Calculated properties

PBE predicts that orthorhombic TiSi (space group Cmmm) has a cell volume per atom of 15 A^3/atom.
PBEsol predicts that monoclinic KCuH$_{2}$O$_{2}$ (space group C2) has a cell volume per atom of 14 A^3/atom.